DFT results

formula; symmetry; system; functional; remark; result
L12 scandium trialuminide; -; interstitial B atom (B_i); r2SCAN; -; "single-atom boron binding energy in the host -1.59 eV; ΔV_rel(B_i) 12.6 Å³; change in total cell magnetisation on addition of one boron atom 0.00 μB"
ScHf3N2; No. 164; interstitial B atom (B_i); r2SCAN; -; "single-atom boron binding energy in the host 1.31 eV; ΔV_rel(B_i) 4.4 Å³; change in total cell magnetisation on addition of one boron atom 0.86 μB"
MgHg2Te3; No. 9; interstitial B atom (B_i); r²SCAN+rVV10; -; "single-atom boron binding energy in the host -3.02 eV; ΔV_rel(B_i) 5.0 Å³; change in total cell magnetisation on addition of one boron atom 0.00 μB"
Hf7As4; No. 12; interstitial B atom (B_i); r2SCAN; -; "single-atom boron binding energy in the host -0.11 eV; ΔV_rel(B_i) 7.6 Å³; change in total cell magnetisation on addition of one boron atom -0.80 μB"
Zr4SiN2; No. 63; interstitial B atom (B_i); r2SCAN; -; "single-atom boron binding energy in the host -1.22 eV; ΔV_rel(B_i) 9.2 Å³; change in total cell magnetisation on addition of one boron atom 0.00 μB"
MgRu2O6; No. 136; interstitial B atom (B_i); r²SCAN+U; -; "single-atom boron binding energy in the host 5.02 eV; ΔV_rel(B_i) 8.9 Å³; change in total cell magnetisation on addition of one boron atom 1 μB"
Pt7Au; No. 225; interstitial B atom (B_i); r2SCAN; -; "single-atom boron binding energy in the host 0.78 eV; ΔV_rel(B_i) 9.2 Å³; change in total cell magnetisation on addition of one boron atom 0.00 μB"
wurtzite magnesium telluride; -; interstitial B atom (B_i); r²SCAN+rVV10; -; "single-atom boron binding energy in the host -4.64 eV; ΔV_rel(B_i) -1.2 Å³; change in total cell magnetisation on addition of one boron atom 1 μB"
Zr10Si3Sb3; No. 189; interstitial B atom (B_i); r2SCAN; -; "single-atom boron binding energy in the host 2.02 eV; ΔV_rel(B_i) 1.4 Å³; change in total cell magnetisation on addition of one boron atom 0.00 μB"
Ga2Ti5N3; No. 166; interstitial B atom (B_i); r2SCAN; -; "single-atom boron binding energy in the host -0.95 eV; ΔV_rel(B_i) 0.5 Å³; change in total cell magnetisation on addition of one boron atom 0.00 μB"
D022 TiAl3; I4/mmm; interstitial B; r2SCAN; -; "single-atom boron binding energy in the host -0.97 eV; ΔV_rel(B_i) 10.2 Å³; change in total cell magnetisation on addition of one boron atom 0.00 μB"
Ca3Ga2Sn2; No. 71; interstitial B atom (B_i); r2SCAN; -; "single-atom boron binding energy in the host -1.92 eV; ΔV_rel(B_i) 6.1 Å³; change in total cell magnetisation on addition of one boron atom 0.98 μB"
Zr3SiO8; No. 121; interstitial B atom (B_i); r2SCAN; with the framework broken; single-atom boron binding energy in the host -4.25 eV